Computed values

(2×1)-reconstructed Si<sub>0.5</sub>Ge<sub>0.5</sub>(100) surface with each dimer atom terminated by one hydrogen atom, etch step (*Si)GeH3 + *Si-H → *Si + *Si + GeH4(g) (GeH4 leaving, with a neighbour's H; once the site has reacted with 2 H2), initial d(Ge-H) = 1.53, 1.53, 1.54 Å and d(Ge-Si) = 2.39 Å at the reacting Ge, 2.39 Å bond broken, cell area 1.22 nm² by r2SCAN+rVV10 (remark: one random arrangement of the alloy) → change in the cell's outward dipole (at the transition state, from the surface before the step) 0.03 e Å, Hirshfeld charge of the reacting Ge atom (at the transition state) 0.21 e, Hirshfeld charge of the reacting H atom (at the transition state) -0.08 e
lone Ti atom on a substrate-free pristine 1H-WSe<sub>2</sub> single layer by r2SCAN+rVV10 (remark: not checked against measurements; the highest hop lies on one face, not in the crossing; assumes that the spin changes freely; a lower state that displaces an atom of the sheet isn't counted) → barrier to pass through the sheet from its deepest site 0.94 eV
one Hf atom on free-standing pristine monolayer 1T-PtSe2 by RPBE on r2SCAN+rVV10 geometries (remark: not checked against measurements; may not be converged) → barrier to pass through the sheet from where it lands 1.49 eV
amorphous Ga2O3, Ga atom (bonded to 5 O; 2.84 Å from the defect) at interstitial H (charge +1; as a hydroxyl; nearest metals Ga at 2.3 Å, Ga at 2.3 Å, Ga at 2.8 Å, Ga at 2.8 Å and Ga at 3.2 Å) by LAK on r2SCAN geometries (remark: such values missed their lab check; a learned potential made the glass) → quadrupole coupling C_Q of ⁷¹Ga -12.0 MHz
Mo(C<sub>2</sub>H<sub>4</sub>)⁺ + CO + 2e⁻ channel in electron ionization of gas-phase Mo(C<sub>2</sub>H<sub>4</sub>)(CO) by r2SCAN-D4//ωB97X-D3(BJ) (remark: not checked against measurements; a ground state's spin is unsure) → thermochemical threshold energy at 0 K 8.14 eV
Si(110) surface with each topmost Si atom bonded to one H atom, etch step (*Si)(*SiH)2SiH + HF(g) → (*SiH)2SiHF + *SiH (HF breaking the Si-Si back bond), 1.25 nm² slab model by RPBE//r2SCAN+rVV10 (remark: not checked against measurements) → adsorption energy before reaction (negative if bound) 0.00 eV, reaction energy (from the separated reactants to the product) -0.34 eV
EtCOOH adsorbed on amorphous Al2O3 with 7.2 OH per nm², non-dissociative adsorption, θ = 0.90 nm⁻² by ωB97M-V//r2SCAN+rVV10 (remark: not checked against measurements; one small patch, and a learned potential made the glass; the surface is metastable, as it has a lower form) → adsorption energy (negative if bound) -1.42 eV
gas-phase reaction MoO2Br2 + SiF(OH)(OSiH3)2 → MoO2(OSiF(OSiH3)2)Br + HBr, second reactant: a molecular model of a silanol beside a fluoride; surface modeled: silica by transition-state theory with Eckart tunneling on PW6B95-D3(BJ)//ωB97X-D3(BJ) (remark: not checked against measurements) → log10 of the rate constant in cm³ molecule⁻¹ s⁻¹ (100 °C, high-pressure limit) -22.4, log10 of the rate constant in cm³ molecule⁻¹ s⁻¹ (200 °C, high-pressure limit) -21.4, log10 of the rate constant in cm³ molecule⁻¹ s⁻¹ (300 °C, high-pressure limit) -20.6, log10 of the rate constant in cm³ molecule⁻¹ s⁻¹ (400 °C, high-pressure limit) -20.1
H<sub>3</sub>PO<sub>4</sub> attack on an Al(OH)<sub>2</sub>(H<sub>2</sub>O)-SbH<sub>2</sub> cluster representing AlSb with Al–Sb bond rupture in aqueous medium, explicit solvation by 3 further H2O, 1 mol dm⁻³ etchant, mechanism in which the metal first coordinates the new ligand by ωB97M-V/SMD//B3LYP-D4 (remark: this method missed its lab check; the metal has fewer neighbors than in many solids, so may react far more easily than its film; the metal may hold too few waters; ωB97M-V's barriers on metals are below measured ones) → gas-phase electronic part of the Gibbs energy barrier at 25 °C 36.3 kJ/mol, continuum solvation part of the Gibbs energy barrier at 25 °C 5.5 kJ/mol, zero-point part of the Gibbs energy barrier at 25 °C -7.2 kJ/mol, thermal enthalpy part of the Gibbs energy barrier at 25 °C -1.4 kJ/mol, entropic (-TΔS) part of the Gibbs energy barrier at 25 °C 1.7 kJ/mol
InGaZnO<sub>4</sub> with an amorphous structure, Zn atom (neighbours O at 1.85, 1.86 and 2.04 Å; nearest metal Ga at 2.94 Å; 2.52 Å from the defect) at an O vacancy (charge +2; the missing O was bonded to 2 In, 1 Ga and 1 Zn; nearest metals Zn at 2.5 Å, In at 2.5 Å, Ga at 2.7 Å, In at 2.8 Å and Zn at 3.1 Å) by LAK ΔSCF on r2SCAN geometries (remark: not checked against measurements; a learned potential made the glass; without the cell's charged background, about 0.2 eV higher per unit of positive charge) → core-level Zn 2p binding-energy shift (relative to its element's mean in the defect-free film) 0.61 eV
N_O defect in a-In-Ga-Zn-O with a cation ratio of In:Ga:Zn = 1:2:1, O site originally coordinated by Ga (1.86 Å) and two In (2.06 and 2.16 Å) by r²SCAN (remark: a learned potential made the glass; not checked against measurements, and a related check on crystals missed; the RPA puts such levels lower in energy; one site in one model; may include the glass's own relaxation) → transition level below conduction band (+1/-1) 0.69 eV
amorphous mixed oxide of indium, gallium and zinc in the atomic proportions 1:3:2, O atom (neighbours Ga at 1.84 Å (which has 4 O), Ga at 1.92 Å (3 O), In at 2.14 Å (5 O); 3.29 Å from the defect) at an O vacancy holding one H (charge -1; as H on metal; the missing O was bonded to 3 Ga; nearest metals Ga at 1.6 Å, Ga at 1.8 Å, Ga at 2.1 Å, Ga at 3.4 Å and Ga at 3.6 Å) by LAK ΔSCF on r2SCAN geometries (remark: not checked against measurements; a learned potential made the glass; metals trap two of the electrons, and in HSE06 such forms are almost never as stable as charge +1; without the cell's charged background, about 0.2 eV higher per unit of positive charge) → core-level O 1s binding-energy shift (relative to its element's mean in the defect-free film) -0.28 eV
heavily doped InGaZnO<sub>4</sub> (R3m) in which 3.1×10²¹ zirconium atoms per cm³ replace 25% of the gallium atoms, gallium and zinc occupying different crystal layers, neutral dopant superlattice, r2SCAN cell parameters of the undoped host, SOC excluded by LAK on r2SCAN geometries (remark: the same calculation in HSE06 missed its lab check) → optical effective mass of the electrons 0.633 m_e, unscreened plasma energy 2.58 eV
amorphous mixed oxide of indium, gallium and zinc in the atomic proportions 1:1:2, O atom (bonded to 2 In and 2 Zn at 1.97 to 2.12 Å), no defects, quench #6 by r²SCAN (remark: such values missed their lab check; a learned potential made the glass) → quadrupole coupling C_Q of ¹⁷O 1.54 MHz, field-gradient asymmetry η 0.84
first transition state in the aqueous cleavage of the Si-Ge bond of SiH-Ge at a corner of a ten-atom cage cut from silicon and capped with H, as on a (111) face, with Si elsewhere (a cluster model of SiGe) by OH⁻, 3 further explicit waters, etchant at 1 mol/L, direct path with no adduct; at this point: Si-O forms, Si-Ge breaks and H transfer by B3LYP-D4/C-PCM → Si-Ge distance (bond to the leaving group) 2.512 Å, magnitude of the imaginary frequency 531 cm-1, Si-O distance (forming bond) 2.204 Å, angle between the forming bond and the bond to the leaving group 175 degrees
wurtzite zinc monoxide (space group #186), point defect S<sub>O</sub>, neutral charge state by r²SCAN → distance from S to Zn (the 3 nearest Zn) 2.23 Å, stretching force constant between S and Zn (the 3 nearest Zn) 7.1 eV/Å², distance from S to Zn (the 4th nearest Zn) 2.25 Å, stretching force constant between S and Zn (the 4th nearest Zn) 6.4 eV/Å²
dissociation of adsorbed CHNH into adsorbed HCN and H on Ru(0001) by RPBE//rev-vdW-DF2 (remark: not checked against measurements) → reaction energy (each species adsorbed separately) 0.04 eV
dissociative attachment process e + WO<sub>2</sub>Br<sub>2</sub> → Br + WO<sub>2</sub>Br⁻ in the gas phase by PBE0-D3(BJ)//ωB97X-D3(BJ) (remark: not checked against measurements) → thermochemical threshold energy at 0 K 1.56 eV
gaseous trimethylarsine (AsMe3), As atom (bonded to 3 C), isolated molecule by RPBE ΔSCF on r2SCAN+rVV10 geometries (remark: its lab check passed, but lacked some of these elements) → core-level As 3d5/2 binding-energy shift (relative to As bonded to 3 H in gaseous AsH3) -1.24 eV
gaseous Si(vinyl)F3, name: trifluoro(vinyl)silane by binary-encounter-Bethe (BEB) theory on Hartree-Fock orbitals with an ωB97M-V threshold (remark: not checked against measurements) → electron-impact ionization rate coefficient (Maxwellian electrons, kT = 2 eV) 6.9e-17 m³/s, electron-impact ionization rate coefficient (Maxwellian electrons, kT = 3 eV) 7.3e-16 m³/s, electron-impact ionization rate coefficient (Maxwellian electrons, kT = 5 eV) 6.3e-15 m³/s, electron-impact ionization rate coefficient (Maxwellian electrons, kT = 10 eV) 4.3e-14 m³/s
α-quartz silicon(IV) oxide (space group #154), migration of the Cr interstitial, path: the lowest for long-range travel along one line, charge 0 by HSE (remark: not checked against measurements) → migration barrier 1.03 eV
the gas-phase reaction SiMeCl3 + H2O → SiCl3(OH) + CH4 by transition-state theory on PBE0-D3(BJ) (remark: not checked against measurements; the barrier from the reactants' complex may be much higher) → log10 of the rate per molecule in s⁻¹ under 100 Pa of the co-reactant (200 °C) -17.3, log10 of the rate per molecule in s⁻¹ under 100 Pa of the co-reactant (300 °C) -13.9, log10 of the rate per molecule in s⁻¹ under 100 Pa of the co-reactant (400 °C) -11.4
CaF2-type Ga<sub>2</sub>Pt by RPBE + Boltzmann transport with electron-phonon scattering (remark: the same calculation in r2SCAN missed its lab check) → phonon-limited resistivity at 295 K 13.8 μΩ cm, electron mean free path at 295 K, as ρλ over the phonon-limited resistivity 6.07 nm
aqueous cleavage of the Hf-O bond of Hf(OH)3-OTi(OH)3 (a cluster model of doped or mixed HfO2) by HF with H3O⁺, 1 M pre-complexed etchant, +3 explicit H2O, new metal-ligand bond forms first by r2SCAN-D4/SMD//B3LYP-D4 (remark: this method missed its lab check; no saddle was found, so a constrained structure stands in for it; includes the metal's uptake of water; the metal may hold too few waters; forms with a further bridge, which can be much lower, were left out) → Gibbs energy of the third transition state relative to the separated reactants (Hf-O breaks, 25 °C) -53.5 kJ/mol
layered h-AlN (constrained to planar sheets), relaxed lattice, no epitaxial constraint by GGA-PBEsol → lattice constant a 3.301 Å, lattice constant c 4.143 Å
amorphous In-Zn oxide (In:Zn = 1:3), O atom (bonded to 4 Zn at 1.91 to 2.18 Å), defect-free, quenched sample 3 by LAK on r2SCAN geometries (remark: such values missed their lab check; a learned potential made the glass) → quadrupole coupling C_Q of ¹⁷O 2.52 MHz
amorphous In-Ga-Zn oxide (In:Ga:Zn = 2:1:2), H atom (neighbours Ga at 1.60 Å (which has 3 O), Ga at 2.12 Å (4 O); nearest O at 2.48 and 2.58 Å) at interstitial H (charge -1; as H on metal; nearest metals Ga at 1.6 Å, Ga at 2.1 Å, Zn at 2.9 Å, Ga at 3.2 Å and Ga at 3.2 Å) by LAK on r2SCAN geometries (remark: such values missed their lab check, which had only other elements; a learned potential made the glass; usually not the lowest form at this charge) → quadrupole coupling C_Q of ²H 0.080 MHz, field-gradient asymmetry η 0.08
molybdenum (space group #229), As substituting for Mo at the unstable stacking fault for 1/2[1-11] slip on (110) by PBEsol on r2SCAN geometries (remark: not checked against measurements; the reference site may not be converged) → segregation energy (on the site nearest the fault plane, negative if bound) -0.879 eV
gas-phase ion-pair dissociation e⁻ + SnF<sub>2</sub>Cl → SnF<sub>2</sub>⁺ + Cl⁻ + e⁻ by CCSD(T)//ωB97X-D3(BJ) (remark: not checked against measurements) → thermochemical threshold energy at 0 K 9.12 eV
reaction CH2CHCHC* → CHCHCHC* + H* on Si-terminated ZrSi2(021) (axes c < a < b) by rev-vdW-DF2 (remark: this method missed its lab check) → activation barrier from the adsorbed reactant 1.00 eV
clean (11-20)-oriented GaN surface, reaction Mg(C5H5)2(g) → MgC5H5* + C5H5* (dissociative adsorption; MgC5H5 goes to the Ga atom and C5H5 to the N atom) at two top atoms that surface each other across a trough (bare Ga and bare N), lateral cell area of 1.14 nm² by RPBE//r2SCAN+rVV10 (remark: not checked against measurements) → adsorption energy before reaction (negative if bound) 0.03 eV
zinc blende GaN co-doped with 25% Mg and 25% Ti on the cation sites, zero stress, one Ga<sub>24</sub>Mg<sub>12</sub>Ti<sub>12</sub>N<sub>48</sub> special quasirandom structure (SQS) by r2SCAN+rVV10 (remark: not checked against measurements) → energy relative to the wurtzite phase 52.5 meV per formula unit